Computed values

With r²SCAN with HSE06 band edges, we obtain for Fe replacing In in PrInO₃ (praseodymium indate) (space group Pnma) (optimal growth conditions for forming the defect) an E_form at the VBM (q = +1) of -1.03 eV.
With r²SCAN with HSE06 band edges, we obtain for Al replacing Ti in In₂TiO₅ (indium titanate) (space group Pnma) (optimal growth conditions for forming the defect) (remark: further charges may be stable) an E_form at the VBM (q = +2) of -0.13 eV and an E_form at the VBM (q = 0) of 1.77 eV.
Calculations on a Ti-on-Sr antisite defect in SrTiN₂ (space group P4/nmm) (optimal growth conditions for forming the defect) with r²SCAN with HSE06 band edges (remark: further charges may be stable) yield an E_form at the VBM (q = +2) of -0.48 eV.
With r²SCAN with HSE06 band edges, we obtain for an interstitial Cu atom in coesite (silicon(IV) oxide) (optimal growth conditions for forming the defect) (remark: further charges may be stable) an E_form at the VBM (q = +3) of -1.38 eV.
With r²SCAN with HSE06 band edges, we obtain for a Br vacancy defect in La₂NBr₂F (space group Ibam) (optimal growth conditions for forming the defect) an E_form at the VBM (q = 0) of 0.43 eV.
Calculations on Mn on Ga's site in Sr6Y2Ga4O15 (space group C2) (site 4c at 0.01 0.51 0.23, in the growth that favours it most) with r²SCAN with HSE06 band edges (remark: further charges may be stable) yield an E_form at the VBM (q = 0) of 1.00 eV.
Calculations on Ni replacing Al in Al₄B₆O₁₅ (space group R3) (3a (0, 0, 0), allowed μ_i giving the lowest defect ΔH_f) with r²SCAN with HSE06 band edges yield an E_form at the VBM (q = +1) of -0.65 eV and an E_form at the VBM (q = 0) of 0.88 eV.
With r²SCAN with HSE06 band edges, we obtain for Al replacing Sn in Bi₁₂SnO₂₀ (space group I23) (optimal growth conditions for forming the defect) (remark: further charges may be stable) an E_form at the VBM (q = +1) of 0.39 eV.
With r²SCAN with HSE06 band edges, we obtain for Ta replacing Hf in cotunnite hafnium(IV) oxide (optimal growth conditions for forming the defect) (remark: further charges may be stable) an E_form at the VBM (q = +1) of -3.09 eV, an E_form at the VBM (q = 0) of 1.14 eV and an E_form at the VBM (q = -1) of 6.18 eV.
With r²SCAN+rVV10 with HSE06 band edges, we obtain for S replacing N in C₂H₉BKN (space group P2₁/c) (equilibrated with the crystal's decomposition phases) an E_form at the VBM (q = +1) of 0.88 eV.
With r²SCAN+rVV10 with HSE06 band edges, we obtain for the Cd self-interstitial in MgCd₃Te₄ (space group Amm2) (optimal growth conditions for forming the defect) (remark: further charges may be stable) an E_form at the VBM (q = +2) of -0.97 eV, an E_form at the VBM (q = +1) of 0.64 eV and an E_form at the VBM (q = 0) of 1.99 eV.
Calculations on the Sr self-interstitial in Sr₃WO₆ (tristrontium tungstate) (space group R3̄) (optimal growth conditions for forming the defect) with r²SCAN with HSE06 band edges (remark: further charges may be stable) yield an E_form at the VBM (q = +1) of -0.65 eV.
With r²SCAN with HSE06 band edges, we obtain for S replacing P in YZnPO (space group R3̄m) (optimal growth conditions for forming the defect) (remark: further charges may be stable) an E_form at the VBM (q = +1) of 0.15 eV.
With r²SCAN with HSE06 band edges, we obtain for the Ba self-interstitial in Ba₂VN₃ (space group Cmce) (optimal growth conditions for forming the defect) (remark: further charges may be stable) an E_form at the VBM (q = +2) of -0.61 eV and an E_form at the VBM (q = +1) of 1.61 eV.
With r²SCAN with HSE06 band edges, we obtain for W replacing Mo in MoO₃ (molybdic anhydride) (space group P6₃/m) (equilibrated with the crystal's decomposition phases) an E_form at the VBM (q = +1) of -0.39 eV and an E_form at the VBM (q = 0) of 0.59 eV.
With r²SCAN with HSE06 band edges, we obtain for a Bi-on-W antisite defect in Aurivillius-phase Bi₂W₂O₉ (space group Pbcn) (optimal growth conditions for forming the defect) an E_form at the VBM (q = +2) of 3.18 eV, an E_form at the VBM (q = 0) of 4.22 eV and an E_form at the VBM (q = -1) of 4.93 eV.
Calculations on Br on O's site in anatase TiO2 (space group I41/amd) (in the growth that favours it most) with r²SCAN with HSE06 band edges (remark: further charges may be stable) yield an E_form at the VBM (q = +1) of -0.74 eV.
Calculations on Nb replacing Ti in Ba₄TiN₄ (space group P1̄) (equilibrated with the crystal's decomposition phases) with r²SCAN with HSE06 band edges (remark: further charges may be stable) yield an E_form at the VBM (q = +1) of -1.19 eV and an E_form at the VBM (q = 0) of 0.47 eV.
Calculations on the Cd self-interstitial in MgCd₄S₅ (space group I4̄) (optimal growth conditions for forming the defect) with r²SCAN+rVV10 with HSE06 band edges (remark: further charges may be stable) yield an E_form at the VBM (q = +2) of -1.94 eV, an E_form at the VBM (q = +1) of 0.49 eV and an E_form at the VBM (q = 0) of 3.00 eV.
With r²SCAN with HSE06 band edges, we obtain for Cl replacing O in hexagonal InGaO₃ (defect at 4f (1/3, 2/3, 0.09), optimal synthesis conditions for its formation) (remark: further charges may be stable) an E_form at the VBM (q = +1) of -0.97 eV.
With r²SCAN with HSE06 band edges, we obtain for the K self-interstitial in KSc₂F₇ (space group Cmmm) (optimal growth conditions for forming the defect) (remark: further charges may be stable) an E_form at the VBM (q = 0) of 0.20 eV.
Calculations on an interstitial Fe atom in tetragonal lead(II) titanate (optimal growth conditions for forming the defect) with r²SCAN with HSE06 band edges (remark: further charges may be stable) yield an E_form at the VBM (q = +1) of 0.35 eV.
With r²SCAN with HSE06 band edges, we obtain for N replacing O in Ruddlesden-Popper Sr₂HfO₄ (space group I4/mmm) (4c site (0, 0.5, 0), most favorable growth conditions for this defect) (remark: further charges may be stable; The perfect crystal gains by a distortion that a defect or a carrier set off in another calculation, so it is probably unstable at 0 K, and these numbers are for the undistorted form) an E_form at the VBM (q = 0) of 1.64 eV.
Calculations on the Bi self-interstitial in Bi₃InO₆ (space group R3̄) (optimal growth conditions for forming the defect) with r²SCAN with HSE06 band edges (remark: further charges may be stable) yield an E_form at the VBM (q = +2) of -0.48 eV and an E_form at the VBM (q = +1) of 1.34 eV.
Calculations on Cl replacing O in BaTi₄O₉ (BT4) (space group Pmmn) (4e site at (0.25, 0.6, 0.94), most favorable growth conditions for the defect) with r²SCAN with HSE06 band edges (remark: further charges may be stable) yield an E_form at the VBM (q = +1) of -1.62 eV.
Calculations on Pm replacing La in LaBiO₄ (space group C2/c) (equilibrated with the crystal's decomposition phases) with r²SCAN with HSE06 band edges yield an E_form at the VBM (q = 0) of 0.12 eV.
Calculations on the Ba self-interstitial in Ba₂Bi₂O₇ (space group Imma) (equilibrated with the crystal's decomposition phases) with r²SCAN with HSE06 band edges (remark: further charges may be stable) yield an E_form at the VBM (q = +2) of 1.21 eV.
With r²SCAN+rVV10 with HSE06 band edges, we obtain for Gd replacing Bi in BiI₃ (bismuth(III) iodide) (space group P3̄1m) (equilibrated with the crystal's decomposition phases) an E_form at the VBM (q = 0) of 0.04 eV.
Calculations on a Mg vacancy defect in Ca₄MgSi₂N₆ (space group Fddd) (optimal growth conditions for forming the defect) with r²SCAN with HSE06 band edges yield an E_form at the VBM (q = +2) of 3.39 eV.
With r²SCAN with HSE06 band edges, we obtain for the Lu self-interstitial in Lu₃ScO₆ (space group R3̄) (optimal growth conditions for forming the defect) an E_form at the VBM (q = +1) of -0.64 eV.
With r²SCAN with HSE06 band edges, we obtain for Cl replacing O in Hf₃O₃N₂ (space group Cm) (2a (0.81, 0, 0.32), allowed μ_i giving the lowest defect ΔH_f) an E_form at the VBM (q = +1) of -0.99 eV, an E_form at the VBM (q = 0) of 2.48 eV and an E_form at the VBM (q = -1) of 6.16 eV.
With r²SCAN with HSE06 band edges, we obtain for a Ba-on-Zn antisite defect in BaZn₂Si₂O₇ (space group Cmcm) (optimal growth conditions for forming the defect) an E_form at the VBM (q = +1) of 1.44 eV and an E_form at the VBM (q = 0) of 2.14 eV.